Simulation summary

Task: estimate the r2SCAN+rVV10 result for the (101) surface of Al11O15N [P1].
Answer: γ_surf 2.2 J/m^2

Task: estimate the r2SCAN meta-GGA result for the (0001) surface of rhombohedral ZnBa3O4 [R-3c] (remark: may be polar).
Answer: γ_surf 0.8 J/m^2

Task: estimate the r2SCAN meta-GGA result for the (10-1) surface of monoclinic Lu6Ge4O17 [P2/c].
Answer: γ_surf 1.3 J/m^2

Task: estimate the r2SCAN+rVV10 result for the (011) surface of Ba2GaSbS5 [Pnma].
Answer: γ_surf 0.4 J/m^2

Task: estimate the r2SCAN meta-GGA result for the (001) surface of tetragonal HgLi2GeSe4 [I-42m].
Answer: γ_surf 0.4 J/m^2

Q: What does r2SCAN meta-GGA give for the (110) surface of Co2Al9 [P21/c] (no spin)?
A: The γ_surf is 1.5 J/m^2.

Task: estimate the r2SCAN meta-GGA result for the (112) surface of Au7CdAl2 [I4/mmm].
Answer: γ_surf 0.8 J/m^2

Q: What does r2SCAN meta-GGA give for the (121) surface of orthorhombic Cr2CdSeS3 [Imm2] (remark: may be polar)?
A: The γ_surf is 0.8 J/m^2.

Task: estimate the r2SCAN meta-GGA result for the (11-2) surface of monoclinic In3CuSr2 [Cm].
Answer: γ_surf 0.7 J/m^2

Q: What does r2SCAN meta-GGA give for the (101) surface of orthorhombic Ga7Ni5Y [Imm2] (treated as non-magnetic)?
A: The γ_surf is 1.4 J/m^2.

Task: estimate the r2SCAN+rVV10 result for the (310) surface of cubic MgCr2S4 (magnesium thiochromite) [Fd-3m].
Answer: γ_surf 1.1 J/m^2

Q: What does r2SCAN meta-GGA give for the (01-12) surface of rhombohedral MgHfO3 (magnesium hafnate) [R3c] (remark: may be polar)?
A: The γ_surf is 1.9 J/m^2.